Calculated properties

Compound & Symmetry & Case & Functional & Result \\
\hline
orthorhombic cobalt digermanide & Cmce, #64 & - & HSE06 hybrid DFT & formation energy from the elements 0.04 eV atom⁻¹ \\
tetragonal LaCr2Si2 & I4/mmm, #139 & -0.8% uniaxial strain along [110] & DFT (PBEsol) & mean transverse strain ε_trans 0.173 % \\